| Compound | Symmetry | Case | Theory | Remark | Result |
|---|---|---|---|---|---|
| Al3 Fe1 Mn1 Pt1 | I4/mmm | - | DFT (r2SCAN) | - | electronic DOS in a window of about ±0.4 eV centered on the Fermi energy 0.484 states/eV per atom; spin polarization P close to the Fermi level -33.46 %; maximum spin magnetic moment on a single atom 3.363 μB |
| Mn1 Nb1 Ru1 Ti1 (110) surface | P4mm | thickness t = 15.0 Å | DFT (r2SCAN) | - | ⟨d_NN⟩ 2.563 Å; film thickness (nucleus to nucleus) 13.09 Å; min. internuclear distance 2.388 Å |
| ordered GaSe0.5S0.5 | R3m | 2D form, 2-layer stack | r2SCAN+D3(BJ) | doubtful | ionisation energy 6.11 eV |
| Pd2 Si2 Zr1 (010) surface | Cmc21 | thickness t = 5.6 Å | PET-OMAD-S (machine-learned potential) | - | surface energy σ 1.92 J m-2 |
| Cu4 Pd1 Y5 (101) surface | P4/mmm | thickness t = 10.1 Å | SOGGA | - | electronic DOS in a window of about ±0.2 eV centered on the Fermi energy 0.764 states/eV per atom |
| Pd13Sn2 | P-1 | neutral Pd-on-Sn antisite, 30-atom cell, Pd-rich | MACE-MPA-0 (machine-learned potential) | - | defect formation energy -0.03 eV |
| CaMn2NP | - | (100) film, about 7 Å thick (on the ordered crystal's own axes), with Zn for the outermost Mn | DFT (r2SCAN) | doubtful | workfunction 4.06 eV |
| RbK2PtO4 | I-4m2 | - | DFT-PBEsol | - | volume per atom 17.9 Å³/atom |
| 211 MAX phase Ta2AlC | - | substitutional rhenium on the aluminum site (Re(Al)), site fraction 1/8 | HISS+SOC | - | electronic DOS in a window of about ±0.4 eV centered on the Fermi energy 0.288 states/eV per atom |
| NaOsO3 | Pnma | (100) surface, 8.0 Å film | r2SCAN+rVV10 | - | workfunction 4.76 eV |
| ThNF | R-3m | (10-10) surface, 3.4 Å film | sX-LDA | - | ionisation energy 5.38 eV |
| Li2O (lithium oxide) | P42/mnm | (001) face, thickness t = 18.4 Å | DFT (r2SCAN) | - | ionisation energy 5.06 eV |